Relaxed structures from a DFT study of Al on Si's site near the interface of SiO2 on Si3N4

They can include metastable forms and reference structures, such as a clean host or a free molecule. Learned potentials proposed many of the starting structures, and made any amorphous part.

A periodic cell (AlH11N81O75Si96, net moment 1 μB), relaxed in r2SCAN:
264
Lattice="11.3 0 0 0 11.3 0 0.0291 0.0511 25.4063" pbc="T T T"
O 6.329 10.16 0.141
Si 6.892 8.635 0.239
N 1.836 6.523 0.326
Si 3.216 9.751 0.299
O 10.524 10.602 0.314
O 9.017 5.889 0.376
N 10.729 7.887 0.434
Si 9.656 2.231 0.669
O 4.996 5.972 0.785
N 4.222 8.407 0.801
O 11.092 2.939 0.94
N 1.679 9.301 0.876
Si 1.162 1.995 1.035
Si 6.09 4.822 1.059
N 3.785 11.163 1.093
N 8.316 3.071 1.244
Si 3.477 3.819 1.221
Si 5.513 10.916 1.274
Si 10.048 6.617 1.385
N 6.262 1.049 1.607
O 2.553 2.535 1.65
N 5.084 3.533 1.728
N 6.657 7.987 1.846
N 9.275 0.858 1.861
Si 1.58 6.146 1.903
Si 10.642 11.115 1.872
Si 7.775 1.586 2.048
N 11.241 5.527 1.989
N 0.671 0.893 2.237
N 2.747 4.955 2.293
N 7.12 5.279 2.407
Si 5.046 8.427 2.355
Si 1.326 9.196 2.564
Si 5.519 2.181 2.705
Si 8.045 3.884 2.726
N 5.219 10.063 2.808
Si 7.421 6.911 2.914
N 9.171 7.076 2.923
H 10.289 9.043 2.911
N 10.994 9.772 2.866
Si 3.77 11.028 2.879
N 1.509 7.552 3.066
N 7.095 2.556 3.388
Si 11.011 4.637 3.419
H 3.71 6.836 3.443
N 2.396 10.194 3.513
N 4.317 1.275 3.632
N 0.897 3.448 3.747
N 9.489 3.898 3.685
N 4.455 7.475 3.685
H 9.711 1.489 3.825
Si 0.715 1.72 3.826
Si 2.423 4.25 3.801
N 10.463 1.355 4.486
Si 9.717 6.749 4.546
N 6.889 7.229 4.604
N 2.461 5.673 4.706
N 11.202 6.001 4.652
Si 1.391 6.928 4.69
N 1.955 1.154 4.917
N 3.45 3.524 4.979
Si 3.531 1.864 5.094
Si 1.902 10.723 5.086
H 7.401 2.401 5.18
Si 5.268 7.16 5.158
N 8.567 5.52 5.292
Si 9.063 3.884 5.376
N 0.339 10.403 5.676
Si 10.298 0.311 5.771
N 8.047 2.659 5.942
Si 3.317 4.975 5.943
N 9.29 7.789 5.868
N 4.882 5.648 6.04
Si 7.834 6.843 5.994
N 1.882 7.704 6.192
N 3.085 10.149 6.236
H 10.928 4.895 6.253
N 8.929 10.689 6.273
H 5.562 10.672 6.433
N 5.1 8.264 6.533
N 10.215 4.242 6.583
N 4.183 1.538 6.684
Si 3.379 8.525 6.771
Si 9.317 9.104 6.911
Si 4.287 11.137 6.971
N 10.751 0.865 7.299
N 2.283 5.174 7.357
N 7.018 6.552 7.442
Si 0.38 10.651 7.374
Si 7.459 2.481 7.543
Si 5.798 5.265 7.456
N 6.067 3.541 7.656
Si 1.845 6.806 7.72
N 7.713 9.166 7.756
Si 7.99 10.906 7.753
N 6.801 0.871 7.924
Si 6.339 8.144 7.867
N 10.773 9.306 7.959
Si 4.667 2.549 8.086
N 1.641 0.226 8.156
N 0.569 3.185 8.239
Si 10.241 3.813 8.236
N 3.19 7.695 8.307
Si 0.534 1.508 8.402
N 8.925 2.732 8.492
Si 1.96 4.081 8.622
N 4.222 10.849 8.702
N 3.251 3.084 8.88
N 4.904 5.54 8.869
N 0.604 6.968 8.93
Si 5.665 0.378 9.245
N 8.891 11.188 9.191
Si 0.254 8.619 9.304
Si 4.299 7.022 9.447
Si 2.604 10.976 9.445
N 10.205 4.908 9.543
N 5.621 8.154 9.471
Si 9.408 1.489 9.597
H 5.271 4.985 9.635
N 5.095 1.869 9.712
N 1.705 9.554 9.873
N 11.098 1.315 9.971
H 9.345 4.911 10.072
N 1.694 4.828 10.159
Si 0.247 5.763 10.19
N 6.478 10.655 10.298
Si 3.565 2.304 10.427
N 2.417 0.999 10.681
Si 8.06 11.193 10.684
N 10.902 8.698 10.887
Si 5.868 9.15 10.854
N 8.44 1.599 10.989
N 3.847 6.505 11.035
H 8.789 7.068 11.03
Si 0.65 0.882 11.385
Si 2.915 5.028 11.355
Si 1.172 9.225 11.472
N 3.662 3.486 11.716
N 11.157 6.262 11.825
Si 9.964 7.557 11.765
O 7.045 8.753 11.934
N 4.463 9.188 11.912
N 8.705 10.772 12.241
Si 3.757 7.65 12.323
N 0.94 10.691 12.279
N 2.026 8.02 12.402
Si 9.079 1.188 12.506
N 10.782 1.618 12.605
O 2.213 5.417 12.779
O 5.597 4.749 12.94
Si 1.137 6.62 12.936
Si 7.437 9.949 13.014
N 6.085 11.075 13.034
Si 4.518 3.547 13.27
N 9.606 8.17 13.321
Si 4.606 10.258 13.322
H 10.19 8.973 13.537
O 3.254 11.138 13.526
O 5.4 2.249 13.597
O 8.035 1.651 13.685
N 4.647 7.063 13.755
Si 1.691 10.757 13.81
Si 6 5.97 13.928
O 7.45 6.757 13.9
Si 6.501 1.154 13.969
Si 0.111 1.905 14.151
O 1.195 3.092 14.204
O 0.817 6.885 14.513
Si 8.41 7.945 14.532
O 0.903 0.573 14.63
O 3.595 3.749 14.631
O 1.503 9.428 14.678
N 7.567 9.449 14.659
N 4.842 9.556 14.901
O 10.253 2.199 15.216
O 6.178 5.167 15.336
Si 4.507 7.928 15.252
Si 2.242 3.292 15.446
O 6.384 0.536 15.479
Si 1.513 8.022 15.464
Si 6.279 10.195 15.648
O 3.036 7.631 15.829
O 9.126 7.761 15.964
O 2.412 1.865 16.254
O 5.625 7.409 16.332
O 1.528 4.365 16.483
Si 6.319 5.976 16.731
Si 10.232 1.995 16.818
O 10.497 5.776 16.835
O 0.797 8.232 16.884
O 8.729 1.573 17.156
Si 9.305 6.785 17.245
O 0.069 0.945 17.263
O 7.82 6.107 17.332
O 6.144 9.956 17.251
Si 1.677 0.883 17.386
Si 0.21 4.665 17.439
O 1.96 10.558 17.487
O 10.594 3.353 17.579
O 5.458 5.153 17.778
Si 1.207 9.237 18.112
O 4.653 2.791 18.344
Si 7.948 1.798 18.547
O 7.243 3.259 18.597
Si 5.817 10.767 18.629
O 6.815 0.703 18.697
O 2.242 1.563 18.745
O 9.671 7.503 18.662
O 11.084 9.703 18.735
O 4.361 0.159 18.759
Si 5.76 3.907 18.754
O 0.574 5.118 18.93
Si 3.813 1.645 19.134
O 2.071 8.358 19.193
Si 9.974 8.843 19.552
O 9.029 1.494 19.698
O 8.548 9.566 19.761
O 6.019 9.823 19.933
O 5.66 4.571 20.212
O 3.815 6.545 20.276
Si 0.732 4.95 20.538
Si 2.481 7.459 20.511
O 3.942 2.12 20.669
O 1.853 3.798 20.703
Si 7.36 9.819 20.854
O 1.296 6.425 20.979
O 10.604 8.746 21.055
Si 8.93 0.986 21.236
Si 4.804 5.579 21.152
O 10.653 4.49 21.314
Si 3.107 3.203 21.54
O 7.635 11.308 21.485
O 10.205 0.058 21.579
O 2.846 8.496 21.707
O 8.883 2.404 22.022
O 3.945 4.513 22.043
O 5.832 6.477 21.993
O 7.28 8.675 21.996
Si 10.827 9.974 22.131
O 1.099 10.303 22.363
Si 10.03 3.482 22.474
O 2.588 2.335 22.77
Si 6.833 7.372 22.885
O 11.205 2.49 22.954
Si 2.17 9.24 22.963
O 8.128 6.462 23.281
O 10.099 9.485 23.487
Si 1.328 2.82 23.649
O 9.339 4.269 23.727
O 1.303 4.44 23.722
O 1.232 8.201 23.784
O 3.739 6.679 23.912
O 3.209 9.864 24.057
Si 8.349 5.336 24.44
Al 2.542 5.472 24.397
N 6.163 7.787 24.405
H 9.564 1.737 24.73
O 1.44 1.754 24.892
O 6.924 4.767 25.022
O 3.438 4.148 25.088
Si 4.693 7.194 25.085
Si 9.976 9.279 25.078
Si 1.097 7.994 25.38
O 8.467 8.912 25.399

A periodic cell (AlH11N81O75Si96, charge -1), relaxed in r2SCAN:
264
Lattice="11.3 0 0 0 11.3 0 0.0291 0.0511 25.4063" pbc="T T T"
O 6.321 10.173 0.131
Si 6.884 8.646 0.234
N 1.823 6.526 0.326
Si 3.216 9.758 0.297
O 10.519 10.612 0.317
O 9.023 5.9 0.358
N 10.724 7.894 0.426
Si 9.643 2.249 0.681
O 4.996 5.969 0.767
N 4.216 8.412 0.789
O 11.095 2.94 0.922
N 1.678 9.307 0.869
Si 1.164 1.998 1.029
Si 6.102 4.832 1.065
N 3.786 11.173 1.082
Si 3.477 3.828 1.219
N 8.319 3.103 1.277
Si 5.518 10.934 1.273
Si 10.035 6.628 1.392
N 6.271 1.063 1.611
O 2.558 2.537 1.637
N 5.085 3.542 1.721
N 9.267 0.871 1.839
N 6.646 7.994 1.826
Si 1.56 6.144 1.905
Si 10.631 11.133 1.883
N 11.225 5.522 1.987
Si 7.781 1.611 2.07
N 0.682 0.891 2.222
N 2.737 4.958 2.287
Si 5.04 8.438 2.347
N 7.115 5.303 2.411
Si 1.317 9.2 2.56
Si 5.519 2.193 2.707
Si 8.045 3.914 2.774
N 5.216 10.075 2.796
Si 7.408 6.941 2.932
N 9.165 7.112 2.893
H 10.283 9.054 2.93
N 10.991 9.778 2.858
Si 3.767 11.037 2.871
N 1.491 7.554 3.064
N 7.083 2.574 3.404
Si 11.003 4.624 3.426
H 3.639 6.9 3.442
N 2.395 10.195 3.505
N 4.314 1.282 3.624
N 0.9 3.437 3.731
N 9.506 3.859 3.712
N 4.418 7.5 3.669
Si 0.721 1.711 3.817
Si 2.416 4.25 3.797
H 9.723 1.826 4.048
N 10.48 1.304 4.458
Si 9.673 6.716 4.524
N 11.177 5.996 4.637
N 6.841 7.379 4.577
N 2.437 5.671 4.703
Si 1.358 6.921 4.691
N 1.964 1.15 4.908
N 3.452 3.529 4.972
Si 3.533 1.869 5.089
N 8.458 5.547 5.122
Si 5.253 7.213 5.136
Si 1.902 10.722 5.082
H 7.42 2.465 5.187
Si 9.05 4.006 5.428
N 0.337 10.409 5.668
Si 10.294 0.312 5.771
N 9.278 7.775 5.845
N 8.074 2.703 5.947
Si 3.317 4.985 5.932
Si 7.798 6.838 5.915
N 4.875 5.67 6.013
N 1.866 7.694 6.198
N 3.077 10.143 6.234
H 10.9 4.945 6.327
N 8.93 10.682 6.269
H 5.561 10.679 6.408
N 5.073 8.276 6.546
N 10.21 4.262 6.623
N 4.181 1.536 6.681
Si 3.361 8.52 6.781
Si 9.303 9.08 6.885
Si 4.287 11.132 6.957
N 10.746 0.848 7.313
N 2.289 5.162 7.358
Si 5.8 5.272 7.42
N 7.015 6.553 7.397
Si 0.372 10.636 7.369
Si 7.48 2.487 7.535
N 6.074 3.542 7.644
Si 1.837 6.788 7.721
N 7.705 9.161 7.746
Si 7.994 10.895 7.743
Si 6.336 8.135 7.841
N 6.811 0.867 7.915
N 10.77 9.287 7.95
Si 4.684 2.548 8.078
N 1.642 0.202 8.151
Si 10.268 3.787 8.222
N 0.602 3.15 8.276
N 3.173 7.686 8.317
Si 0.543 1.488 8.408
N 8.937 2.714 8.501
Si 1.972 4.061 8.62
N 4.23 10.841 8.691
N 4.912 5.539 8.844
N 3.279 3.087 8.884
N 0.595 6.948 8.935
Si 5.676 0.37 9.23
N 8.889 11.168 9.189
Si 0.249 8.601 9.294
Si 4.302 7.013 9.432
Si 2.611 10.96 9.433
N 5.623 8.145 9.46
Si 9.414 1.467 9.588
N 10.23 4.855 9.57
H 5.289 4.982 9.603
N 5.112 1.858 9.709
N 1.707 9.54 9.871
N 11.098 1.27 9.975
H 9.372 4.838 10.101
N 1.716 4.826 10.16
Si 0.254 5.735 10.191
N 6.476 10.648 10.299
Si 3.581 2.292 10.416
N 2.428 0.985 10.675
Si 8.062 11.179 10.676
Si 5.871 9.137 10.836
N 10.907 8.682 10.887
N 8.447 1.58 10.988
N 3.869 6.492 11.031
H 8.798 7.045 11.039
Si 2.932 5.017 11.347
Si 0.661 0.861 11.375
Si 1.178 9.21 11.465
N 3.676 3.472 11.716
N 11.169 6.245 11.833
Si 9.977 7.537 11.763
O 7.044 8.738 11.929
N 4.47 9.178 11.909
N 8.71 10.752 12.236
Si 3.768 7.638 12.313
N 0.95 10.673 12.28
N 2.038 8.008 12.402
Si 9.088 1.168 12.498
N 10.789 1.596 12.605
O 2.235 5.407 12.779
O 5.613 4.735 12.94
Si 1.153 6.606 12.931
Si 7.439 9.935 13.002
N 6.091 11.064 13.035
Si 4.53 3.534 13.262
N 9.62 8.156 13.322
Si 4.611 10.247 13.312
H 10.19 8.974 13.521
O 3.263 11.131 13.529
O 5.414 2.241 13.603
O 8.049 1.632 13.686
N 4.66 7.052 13.752
Si 1.701 10.744 13.805
Si 6.012 5.96 13.922
O 7.465 6.745 13.9
Si 6.514 1.142 13.965
Si 0.121 1.889 14.144
O 1.209 3.075 14.195
O 0.835 6.87 14.513
Si 8.421 7.938 14.526
O 0.912 0.558 14.634
O 3.608 3.738 14.63
O 1.52 9.418 14.681
N 7.573 9.437 14.652
N 4.847 9.546 14.896
O 10.271 2.198 15.215
Si 4.518 7.918 15.244
O 6.191 5.159 15.334
Si 2.253 3.282 15.435
O 6.394 0.525 15.478
Si 1.528 8.009 15.46
Si 6.286 10.184 15.637
O 3.05 7.618 15.832
O 9.129 7.757 15.966
O 2.421 1.858 16.252
O 5.637 7.403 16.329
O 1.533 4.354 16.473
Si 6.329 5.97 16.726
Si 10.244 1.992 16.814
O 10.502 5.769 16.829
O 0.81 8.22 16.88
O 8.738 1.573 17.147
Si 9.311 6.779 17.242
O 6.151 9.947 17.243
O 0.076 0.941 17.265
O 7.828 6.097 17.335
Si 1.685 0.876 17.38
Si 0.22 4.66 17.432
O 1.966 10.552 17.483
O 10.603 3.349 17.58
O 5.463 5.147 17.77
Si 1.215 9.228 18.106
O 4.659 2.789 18.341
Si 7.956 1.795 18.538
O 7.249 3.255 18.59
Si 5.826 10.763 18.618
O 4.37 0.157 18.75
O 6.823 0.7 18.682
O 2.25 1.555 18.741
Si 5.767 3.906 18.749
O 9.679 7.495 18.661
O 11.091 9.693 18.728
O 0.587 5.119 18.92
Si 3.821 1.642 19.13
O 2.081 8.356 19.19
Si 9.98 8.838 19.55
O 9.037 1.489 19.687
O 8.553 9.563 19.749
O 6.027 9.824 19.925
O 5.673 4.576 20.204
O 3.818 6.54 20.268
Si 0.741 4.948 20.53
Si 2.488 7.457 20.511
O 3.95 2.116 20.663
O 1.869 3.801 20.686
Si 7.369 9.818 20.847
O 1.3 6.425 20.97
Si 4.813 5.58 21.147
O 10.605 8.744 21.053
Si 8.942 0.986 21.227
O 10.66 4.486 21.296
Si 3.114 3.202 21.535
O 7.644 11.31 21.471
O 10.216 0.055 21.563
O 2.854 8.493 21.703
O 8.893 2.406 22.007
O 3.96 4.507 22.031
O 5.835 6.486 21.979
O 7.286 8.676 21.985
Si 10.834 9.974 22.131
O 1.109 10.298 22.345
Si 10.036 3.486 22.468
O 2.589 2.335 22.758
O 11.212 2.496 22.943
Si 6.833 7.378 22.886
Si 2.175 9.238 22.963
O 8.125 6.465 23.27
O 10.108 9.498 23.487
Si 1.333 2.828 23.645
O 9.338 4.282 23.704
O 1.311 4.451 23.692
O 1.234 8.203 23.779
O 3.734 6.681 23.905
O 3.21 9.873 24.049
Si 8.349 5.343 24.437
Al 2.534 5.482 24.405
N 6.154 7.8 24.392
H 9.531 1.789 24.729
O 1.448 1.763 24.881
O 6.927 4.771 25.015
O 3.423 4.15 25.082
Si 4.69 7.198 25.081
Si 9.973 9.29 25.084
Si 1.091 8 25.38
O 8.457 8.922 25.367

A periodic cell (AlH11N81O75Si96, charge -1), relaxed in HSE06:
264
Lattice="11.3 0 0 0 11.3 0 0.0291 0.0511 25.4063" pbc="T T T"
O 6.321 10.172 0.144
Si 6.878 8.646 0.246
N 1.819 6.53 0.349
Si 3.219 9.754 0.309
O 10.508 10.611 0.335
O 9.034 5.901 0.36
N 10.723 7.9 0.449
Si 9.646 2.252 0.706
O 5.003 5.962 0.776
N 4.222 8.413 0.799
O 11.093 2.946 0.95
N 1.681 9.307 0.885
Si 1.163 2.013 1.047
Si 6.108 4.826 1.075
N 3.789 11.168 1.094
Si 3.479 3.834 1.237
N 8.316 3.102 1.296
Si 5.518 10.928 1.287
Si 10.033 6.628 1.404
N 6.274 1.057 1.629
O 2.556 2.548 1.66
N 5.087 3.541 1.732
N 6.642 7.991 1.836
N 9.27 0.879 1.855
Si 1.556 6.15 1.927
Si 10.632 11.138 1.895
N 11.223 5.528 2.007
Si 7.782 1.612 2.086
N 0.683 0.894 2.231
N 2.734 4.963 2.301
N 7.116 5.301 2.419
Si 5.042 8.438 2.359
Si 1.316 9.206 2.573
Si 5.52 2.19 2.714
Si 8.042 3.913 2.79
N 5.214 10.075 2.807
Si 7.405 6.937 2.94
N 9.16 7.112 2.899
H 10.287 9.06 2.937
N 10.993 9.785 2.869
Si 3.766 11.038 2.881
N 1.486 7.559 3.08
N 7.081 2.571 3.415
Si 10.999 4.63 3.444
H 3.634 6.903 3.449
N 2.395 10.199 3.517
N 4.315 1.282 3.632
N 0.892 3.437 3.741
N 9.502 3.863 3.729
N 4.413 7.502 3.676
Si 0.72 1.711 3.823
Si 2.407 4.246 3.804
H 9.732 1.862 4.078
N 10.478 1.306 4.463
Si 9.664 6.716 4.527
N 6.833 7.38 4.578
N 2.426 5.668 4.708
N 11.17 6 4.65
Si 1.354 6.921 4.701
N 1.964 1.152 4.911
N 3.442 3.53 4.979
Si 3.53 1.87 5.093
N 8.448 5.554 5.122
Si 5.247 7.21 5.14
Si 1.899 10.728 5.091
H 7.422 2.472 5.189
Si 9.043 4.018 5.44
N 0.332 10.42 5.676
Si 10.292 0.317 5.777
N 9.268 7.78 5.843
Si 3.311 4.987 5.935
Si 7.79 6.848 5.914
N 8.067 2.714 5.953
N 4.869 5.671 6.013
N 1.87 7.69 6.204
N 3.068 10.145 6.245
H 10.874 4.974 6.34
N 8.928 10.686 6.272
H 5.552 10.671 6.428
N 5.066 8.276 6.545
N 10.193 4.285 6.639
N 4.179 1.537 6.683
Si 3.358 8.521 6.785
Si 9.296 9.085 6.883
Si 4.277 11.134 6.967
N 10.731 0.849 7.325
N 2.291 5.165 7.361
Si 5.794 5.276 7.418
N 7.005 6.557 7.392
Si 0.358 10.639 7.377
Si 7.474 2.493 7.539
N 6.068 3.546 7.647
Si 1.843 6.788 7.726
N 7.695 9.165 7.731
Si 7.984 10.896 7.739
Si 6.327 8.137 7.834
N 6.802 0.872 7.914
N 10.761 9.285 7.949
N 1.633 0.207 8.145
Si 4.683 2.547 8.078
Si 10.263 3.792 8.23
N 0.596 3.155 8.276
N 3.173 7.69 8.32
Si 0.538 1.493 8.41
N 8.932 2.718 8.502
Si 1.969 4.064 8.619
N 4.218 10.847 8.698
N 4.911 5.542 8.842
N 3.275 3.088 8.88
N 0.598 6.95 8.933
Si 5.667 0.373 9.227
N 8.879 11.162 9.182
Si 0.248 8.601 9.289
Si 4.306 7.015 9.428
Si 2.599 10.969 9.428
N 5.624 8.147 9.453
Si 9.414 1.457 9.57
N 10.232 4.86 9.576
H 5.29 4.986 9.598
N 5.1 1.859 9.705
N 1.698 9.546 9.86
N 11.093 1.266 9.97
H 9.382 4.836 10.118
N 1.72 4.833 10.155
Si 0.258 5.741 10.189
N 6.47 10.651 10.293
Si 3.569 2.294 10.409
N 2.413 0.992 10.667
Si 8.055 11.182 10.669
Si 5.878 9.137 10.829
N 10.913 8.675 10.884
N 8.449 1.576 10.971
N 3.875 6.489 11.026
H 8.808 7.033 11.031
Si 2.937 5.02 11.34
Si 0.657 0.856 11.366
Si 1.18 9.207 11.454
N 3.669 3.471 11.71
N 11.179 6.248 11.83
Si 9.982 7.532 11.759
O 7.06 8.742 11.909
N 4.486 9.163 11.905
N 8.712 10.758 12.225
Si 3.774 7.631 12.307
N 0.953 10.671 12.267
N 2.048 8.013 12.391
Si 9.089 1.17 12.481
N 10.793 1.59 12.594
O 2.244 5.417 12.77
O 5.597 4.726 12.95
Si 1.163 6.614 12.923
Si 7.449 9.932 12.991
N 6.098 11.055 13.023
Si 4.516 3.523 13.259
N 9.611 8.154 13.312
Si 4.625 10.231 13.302
H 10.182 8.967 13.517
O 3.276 11.108 13.504
O 5.402 2.229 13.589
O 8.039 1.643 13.654
N 4.661 7.048 13.749
Si 1.714 10.74 13.784
Si 6.513 1.14 13.943
Si 6.007 5.953 13.922
O 7.456 6.74 13.893
Si 0.116 1.875 14.138
O 1.157 3.097 14.231
O 0.846 6.884 14.502
Si 8.414 7.93 14.515
O 0.954 0.572 14.607
O 3.584 3.713 14.618
N 7.576 9.434 14.64
O 1.518 9.425 14.67
N 4.859 9.541 14.886
O 10.242 2.109 15.198
Si 4.525 7.916 15.238
O 6.191 5.159 15.333
Si 2.232 3.288 15.444
O 6.406 0.525 15.455
Si 1.536 8.021 15.452
Si 6.293 10.188 15.621
O 3.055 7.632 15.82
O 9.118 7.747 15.954
O 2.401 1.872 16.268
O 5.636 7.396 16.326
O 1.544 4.377 16.481
Si 6.33 5.967 16.724
Si 10.237 1.972 16.802
O 10.508 5.789 16.842
O 0.827 8.235 16.875
O 8.74 1.567 17.171
Si 9.304 6.786 17.241
O 6.151 9.964 17.229
O 0.077 0.943 17.28
O 7.826 6.098 17.331
Si 1.683 0.881 17.397
Si 0.217 4.664 17.421
O 10.597 3.355 17.506
O 1.964 10.56 17.501
O 5.472 5.137 17.767
Si 1.22 9.229 18.112
O 4.665 2.791 18.365
Si 7.959 1.794 18.558
O 7.252 3.251 18.608
Si 5.831 10.765 18.613
O 6.829 0.697 18.69
O 9.659 7.507 18.658
O 11.094 9.678 18.737
O 4.38 0.162 18.757
O 2.259 1.554 18.752
Si 5.774 3.907 18.758
O 0.566 5.074 18.924
Si 3.827 1.641 19.145
O 2.087 8.358 19.192
Si 9.974 8.838 19.558
O 9.031 1.491 19.711
O 8.553 9.564 19.763
O 6.032 9.821 19.915
O 5.68 4.592 20.203
O 3.817 6.546 20.281
Si 0.735 4.936 20.531
Si 2.483 7.456 20.512
O 3.944 2.11 20.678
O 1.868 3.8 20.701
O 1.291 6.419 20.944
Si 7.362 9.817 20.851
O 10.593 8.745 21.062
Si 8.936 0.981 21.248
Si 4.815 5.584 21.15
O 10.659 4.48 21.305
Si 3.114 3.203 21.545
O 7.637 11.305 21.48
O 10.204 0.048 21.589
O 2.831 8.484 21.715
O 8.898 2.397 22.029
O 3.969 4.504 22.025
O 5.83 6.487 21.99
O 7.269 8.675 21.987
Si 10.825 9.965 22.148
O 1.098 10.287 22.36
Si 10.036 3.487 22.48
O 2.589 2.346 22.774
Si 6.826 7.379 22.893
O 11.216 2.511 22.964
Si 2.165 9.231 22.979
O 8.115 6.466 23.279
O 10.107 9.49 23.506
Si 1.338 2.846 23.661
O 9.331 4.289 23.703
O 1.318 4.464 23.706
O 1.229 8.201 23.802
O 3.732 6.68 23.931
O 3.2 9.867 24.062
Si 8.349 5.346 24.445
Al 2.533 5.487 24.434
N 6.153 7.801 24.402
H 9.539 1.802 24.749
O 1.45 1.79 24.901
O 6.935 4.768 25.03
O 3.417 4.151 25.103
Si 4.694 7.195 25.097
Si 9.968 9.289 25.103
Si 1.088 8.003 25.402
O 8.453 8.919 25.384
